Simulation summary

Crystal & Case & Method & Remark & Result \\
\hline
Ru(acac)3* ⟶ Ru(CH$_{3}$C(O)CHC(CH$_{2}$)O)(acac)2* + H* over Ru(0001) at a precoverage of 3.1 C$_{2}$H$_{5}$ nm⁻² & 1.59 nm² cell, acac: acetylacetonate & harmonic transition-state theory on rev-vdW-DF2 & this method missed its lab check on clean surfaces' barriers; may be too fast, as any rise to the separated fragments isn't counted & 200 °C forward rate constant, log10(k/s⁻¹) 8.6; 300 °C forward rate constant, log10(k/s⁻¹) 9.4; 400 °C forward rate constant, log10(k/s⁻¹) 9.9 \\
the reaction Al(C2H5)3Cl* → Al(C2H5)3* + Cl* on Al-terminated NiAl(100) & - & harmonic transition-state theory on RPBE//rev-vdW-DF2 & - & 200 °C forward rate constant, log10(k/s⁻¹) 7.9; 300 °C forward rate constant, log10(k/s⁻¹) 8.9; 400 °C forward rate constant, log10(k/s⁻¹) 9.6; log10 of the reverse reaction rate per site in s⁻¹ at unit coverages and 300 °C 9.4 \\